Calculated properties

We ran DFT (r2SCAN) on KHg(OCN)3 (Pnma) and found that its Hg quadrupolar coupling magnitude is 440 MHz and its max. NQR freq. (Hg) is 222 MHz.
We ran DFT (r2SCAN) on amorphous Al1O1.09N0.27 on monolayer MoSe2 (remark: a learned potential made the glass; this method failed its lab check) and found that its mass density of the insulator is 2.942 g cm⁻³ and its ε_inf (insulator) is 2.980.
We ran DFT (r2SCAN) on Au-197 Mossbauer data on Pt-Ag-Au compound Pt2AgAu (R-3m) and found that its quadrupole splitting (QS) at the Au site is -0.22 mm/s, its electric field gradient V_zz at Au is -2.09 ×10²¹ V/m² and its η_Q(Au) is 0.00.
When AgCuMgF6 (silver copper magnesium fluoride) (P-31c) (at 300 K) is calculated with DFT (r2SCAN), the cutoff frequency for 50% of the phonon heat transport is 57 1/cm and the cutoff frequency for 90% of the phonon heat transport is 205 1/cm.
When RbHgRhCl6 (rubidium mercury rhodium chloride) (P312) is calculated with r²SCAN+rVV10, the electric field gradient V_zz at Hg is 8.77 ×10²¹ V/m² and the η_Q(Hg) is 0.00.
When HoRh4B4 (holmium rhodium boride) (P4_2/nmc) is calculated with DFT (r2SCAN), the spectral width of the indefinite-permittivity range is 0.00 eV.
We ran DFT (r2SCAN) on Mg3PdAu4 (P4/mmm) and found that its electric field gradient V_zz at Au is -9.69 ×10²¹ V/m² and its η_Q(Au) is 0.01.
We ran DFT (r2SCAN) on Au-197 Mossbauer data on Ca-Au-Ga compound Ca2AuGa7 (P-4m2) and found that its quadrupole splitting (QS) at the Au site is -1.54 mm/s, its electric field gradient V_zz at Au is -14.5 ×10²¹ V/m² and its η_Q(Au) is 0.00.
When p-type conduction in 3R-calcium disilicide is calculated with HSE06 with spin–orbit coupling, the peak thermoelectric power factor per relaxation time at room temperature is 0.51 ×10¹⁰ W/(m K² s), the peak thermoelectric power factor per relaxation time at 600 K is 1.7 ×10¹⁰ W/(m K² s) and the peak thermoelectric power factor per relaxation time at 900 K is 2.2 ×10¹⁰ W/(m K² s).
We ran r²SCAN with spin–orbit coupling on Ca3MnGa3Ge2 (calcium manganese gallium germanide) (P-62m) and found that its μ_orb of Mn (spins ∥ [120]) is 0.013 Bohr magnetons and its Mn orbital moment for magnetization along the c axis is 0.010 Bohr magnetons.
When the Sr-Pt-Zn compound SrPtZn2 (R-3m) is calculated with DFT (r2SCAN), the electric field gradient V_zz at Pt is 15.4 ×10²¹ V/m² and the η_Q(Pt) is 0.00.
We ran r²SCAN+rVV10 on copper indium selenide (CuInSe2) (P-4m2) and found that its √⟨u²⟩ per Cartesian component for Cu at 298 K is 0.144 Å, its √⟨u²⟩ per Cartesian component for In at 298 K is 0.115 Å and its √⟨u²⟩ per Cartesian component for Se at 298 K is 0.111 Å.
When KIrZnH6 (P312) is calculated with DFT (r2SCAN), the electric field gradient V_zz at Ir is 3.62 ×10²¹ V/m² and the η_Q(Ir) is 0.00.
When Ba2BiInSe5 (Cmc21) is calculated with r²SCAN with spin–orbit coupling, the intrinsic Seebeck coefficient along the a axis at 600 K is -589 μV K⁻¹, the Seebeck tensor component S_bb at 600 K without doping is -442 μV K⁻¹ and the undoped c-axis Seebeck coefficient at 600 K is 373 μV K⁻¹.
We ran hybrid DFT (HSE06) on V on Cu's site in CuAu-ordered CuInS2 (P-4m2) (remark: further charges may be stable) and found that its zero-phonon transition energy for electron capture by the q = +2 defect is 1.00 eV, its Franck–Condon shift for electron capture at charge +2 is 0.35 eV, its mean phonon energy of the q → q − 1 electron-capture transition with q = +2 is 34 meV, its lower limit of the Huang-Rhys parameter for electron capture at q = +2 is 10.4, its classical electron capture barrier ΔE_b (initial charge +2) is 0.30 eV and its PL band maximum ħω_max for radiative capture of a CBM electron in charge state +2 is 0.65 eV.
We ran DFT (r2SCAN) on Ba2Pd6PtSi (barium palladium platinum silicide) (C2/m) and found that its electric field gradient V_zz at Pt is -22.0 ×10²¹ V/m² and its η_Q(Pt) is 0.07.
We ran r²SCAN with HSE06 band edges on Ta at the Al position in alpha-aluminum(III) oxide (in the growth that favours it most) and found that its defect formation energy at mid-gap is 1.89 eV.
When interstitial H in Cu2HfSe3 (C2/m) is calculated with DD-RSH-CAM, the transition level (+/-) above E_v is 1.12 eV and the transition level (+/-) below E_c is 0.34 eV.
We ran r²SCAN with spin–orbit coupling on FeNiP (iron nickel phosphide) (P4/nmm) and found that its MAE per unit volume is 1.50 MJ/m³, its magnetocrystalline anisotropy energy is 0.32 meV per magnetic atom, its magnetic anisotropy field H_K is 9.2 T, its dimensionless magnetic hardness (κ) is 3.35 and its upper limit of the energy product is 33 kJ/m³.
When Rb2Au2Pb (C2/c) is calculated with DFT (r2SCAN), the electric field gradient V_zz at Au is 25.3 ×10²¹ V/m² and the η_Q(Au) is 0.53.
We ran DFT (r2SCAN) on the V-Fe-Pt compound V6FePt (Amm2) and found that its magnetic Curie temperature is 340 K and its paramagnetic Curie–Weiss temperature is -266 K.
When Bi2In3S7 (bismuth indium sulfide) (Cmc2_1) is calculated with r²SCAN+rVV10, the √⟨u²⟩ per Cartesian component for Bi at 0 K is 0.039 Å, the √⟨u²⟩ per Cartesian component for In at 0 K is 0.046 Å and the √⟨u²⟩ per Cartesian component for S at 0 K is 0.059 Å.
We ran r²SCAN+rVV10 with HSE06 band edges on cubic CsPbF3(100) covered by cubic FeNi3(100) (remark: this method failed a lab check: a barrier's change between two metals on one substrate) and found that its n-type Schottky barrier is 1.34 eV.
We ran r²SCAN+rVV10 on WTcTe4 (tungsten technetium telluride) (P1) and found that its N(E_F) including spin-orbit coupling is 0.07 per eV per atom.
When Au-197 Mossbauer data on Ni-Au-Zn compound Ni6AuZn2 (C2/m) is calculated with DFT (r2SCAN), the quadrupole splitting (QS) at the Au site is -0.89 mm/s, the electric field gradient V_zz at Au is -8.09 ×10²¹ V/m² and the η_Q(Au) is 0.49.
When CaIrZnGe2 (I-4m2) is calculated with DFT (r2SCAN), the Ir quadrupolar coupling magnitude is 148 MHz and the max. NQR freq. (Ir) is 73.9 MHz.
When the Ca-La-Ru compound CaLa2Ru (R3m) is calculated with DFT (r2SCAN), the N(E_F) is 0.58 per eV per atom and the γ_bare is 5.44 mJ/(mol K²).
When the Al0.7Ga0.3O1.09N0.27/InAs heterojunction is calculated with DFT (r2SCAN) (remark: a learned potential made the glass; this method failed its lab check), the mass density of the insulator is 3.765 g cm⁻³ and the ε_inf (insulator) is 3.297.
We ran DFT (r2SCAN) on Mo5Mn (Cmmm) and found that its magnetic Curie temperature is 536 K, its mean-field transition temperature T_MF is 621 K and its paramagnetic Curie–Weiss temperature is 621 K.
We ran DFT (r2SCAN) on Ir-193 Mossbauer data on K3Rh2IrSe6 (potassium rhodium iridium selenide) (C2/m) and found that its quadrupole splitting (QS) at the Ir site is 1.16 mm/s, its electric field gradient V_zz at Ir is 7.55 ×10²¹ V/m² and its η_Q(Ir) is 0.00.
When Cu2BeSnS4 (copper beryllium tin sulfide) (I-42m) is calculated with GW (G₀W₀@r²SCAN), the calculated minimum direct band gap is 1.10 eV, the calculated SOC-corrected band gap is 1.09 eV and the calculated lowest direct bandgap including spin-orbit interaction is 1.09 eV.
We ran HSE06 with spin–orbit coupling on electrons in TiFe4Si3 (P4/mmm) and found that its absolute Seebeck coefficient S(T = 600 K) at doping level N = 1e+18 cm⁻³ is -836 μV K⁻¹, its absolute Seebeck coefficient S(T = 600 K) at doping level N = 1e+19 cm⁻³ is -638 μV K⁻¹, its absolute Seebeck coefficient S(T = 600 K) at doping level N = 1e+20 cm⁻³ is -441 μV K⁻¹ and its absolute Seebeck coefficient S(T = 600 K) at doping level N = 1e+21 cm⁻³ is -251 μV K⁻¹.